Calculated properties

- the reactant complex of the gas-phase oxygen transfer RhCl3 + N2O → RhOCl3 + N2, singlet: PBE0-D3(BJ)//ωB97X-D3(BJ) (remark: not checked against measurements; a ground state's spin is unsure) H − H(separated reactants) at 298 K -36.0 kJ mol⁻¹
- intermediate of the gas-phase ligand exchange Cu(iPr-amd) + AlCl3 → CuCl + Al(iPr-amd)Cl2, singlet, with both the old and the new bonds; iPr-amd: N,N'-diisopropylacetamidinate: PBE0-D3(BJ)//ωB97X-D3(BJ) (remark: not checked against measurements) H − H(separated reactants) at 298 K -293.1 kJ mol⁻¹
- gas-phase WCl₆ + CH₃ abstraction product complex before separation into WCl₅ and CH₃Cl, 2S+1 = 2: PBE0-D3(BJ)//ωB97X-D3(BJ) (remark: not checked against measurements; strong spin-orbit coupling is left out) H − H(separated reactants) at 298 K -159.5 kJ mol⁻¹
- encounter complex of Al(CH₃)₂Cl and SiCl₂ preceding the gas-phase insertion that yields Al(SiCl₂CH₃)(CH₃)Cl, calculated as a singlet: r2SCAN-D4//ωB97X-D3(BJ) (remark: not checked against measurements) H − H(separated reactants) at 298 K -86.0 kJ mol⁻¹